Simulation summary

the 180° domain wall on (21-30) in wurtzite LiI (an IDB* with a kink every 2½ cells, whose step moves those kinks, at +3% biaxial strain across the polar axis) was studied in r2SCAN+rVV10 (remark: this method missed its lab check), where its domain-wall expansion (wall-normal) equals 6 pm.

the 180° polarization domain wall on (31-40) in wurtzite-structure BN (IDB* wall with one kink per 3.5 unit cells, moving by kink propagation, +4% biaxial strain in the basal plane) was studied in r2SCAN+rVV10 (remark: this method missed its lab check), where its domain-wall expansion (wall-normal) equals 4 pm.

the 180° polarization domain wall on (31-40) in wurtzite-structure InN (IDB* wall with one kink per 3.5 unit cells, moving by kink propagation, -4% biaxial strain in the basal plane) was studied in r2SCAN+rVV10 (remark: this method missed its lab check; one structure has almost no gap), where its domain-wall expansion (wall-normal) equals 7 pm.

Within r2SCAN+rVV10, the 180° polarization domain wall on (31-40) in wurtzite-structure ZnO (IDB* wall with one kink per 3.5 unit cells, moving by kink propagation, -2% biaxial strain in the basal plane) (remark: this method missed its lab check) is found to have a domain-wall expansion (wall-normal) of 9 pm.

Within r2SCAN+rVV10, the 180° polarization domain wall on (10-10) in wurtzite-structure AlN (zigzag 180° wall with IDB* atomic structure, +2% biaxial strain ⊥ Ps) (remark: this method missed its lab check) is found to have a domain-wall expansion (wall-normal) of 3 pm.

the 180° polarization domain wall on (10-10) in wurtzite-structure BeO (zigzag 180° wall with IDB* atomic structure, -2% biaxial strain ⊥ Ps) was studied in r2SCAN+rVV10 (remark: this method missed its lab check), where its domain-wall expansion (wall-normal) equals 2 pm.

the 180° polarization domain wall on (31-40) in wurtzite-structure AgI (IDB* inversion domain boundary, kinks every 3½ unit cells, wall step by motion of these kinks) was studied in r2SCAN+rVV10 (remark: this method missed its lab check), where its domain-wall expansion (wall-normal) equals -23 pm.

Within r2SCAN+rVV10, the 180° polarization domain wall on (10-10) in wurtzite-structure GaN (zigzag 180° wall with IDB* atomic structure, +1% biaxial strain ⊥ Ps) (remark: this method missed its lab check) is found to have a domain-wall expansion (wall-normal) of 5 pm.

the 180° polarization domain wall on (10-10) in wurtzite-structure CdS (zigzag 180° wall with IDB* atomic structure, -3% biaxial strain ⊥ Ps) was studied in r2SCAN+rVV10 (remark: this method missed its lab check), where its domain-wall expansion (wall-normal) equals 11 pm.

the 180° domain wall on (21-30) in wurtzite MgSe (an IDB* with a kink every 2½ cells, whose step moves those kinks, at +3% biaxial strain across the polar axis) was studied in r2SCAN+rVV10 (remark: this method missed its lab check), where its domain-wall expansion (wall-normal) equals 7 pm.

the 180° polarization domain wall on (21-30) in wurtzite-structure ZnS (IDB* wall with one kink per 2.5 unit cells, moving by kink propagation, +2% biaxial strain in the basal plane) was studied in r2SCAN+rVV10 (remark: this method missed its lab check), where its domain-wall expansion (wall-normal) equals 9 pm.

Within r2SCAN+rVV10, the 180° domain wall on (21-30) in wurtzite CuI (an IDB* with a kink every 2½ cells, whose step moves those kinks) (remark: this method missed its lab check) is found to have a domain-wall expansion (wall-normal) of -13 pm.

the 180° polarization domain wall on (11-20) in wurtzite-structure CuBr ((11-20) armchair IDB, εxx = εyy = +3% with z ∥ c) was studied in r2SCAN+rVV10 (remark: this method missed its lab check), where its domain-wall expansion (wall-normal) equals -4 pm.

the 180° polarization domain wall on (21-30) in wurtzite-structure MgS (IDB* wall with one kink per 2.5 unit cells, moving by kink propagation, +3% biaxial strain in the basal plane) was studied in r2SCAN+rVV10 (remark: this method missed its lab check), where its domain-wall expansion (wall-normal) equals 7 pm.

Within r2SCAN+rVV10, the 180° domain wall on (11-20) in wurtzite ZnSe (the armchair inversion boundary) (remark: this method missed its lab check) is found to have a domain-wall expansion (wall-normal) of 10 pm.

the 180° polarization domain wall on (11-20) in wurtzite-structure AlP (armchair boundary between domains of opposite polarity) was studied in r2SCAN+rVV10 (remark: this method missed its lab check), where its domain-wall expansion (wall-normal) equals 7 pm.